DFT results

Formula  Symmetry  Method  N(E_F) with SOC [per eV per atom]  Binding energy per atom relative to free atoms (SOC included) [eV per atom]
ZrW2B4  Immm  DFT (r2SCAN)  0.28  7.11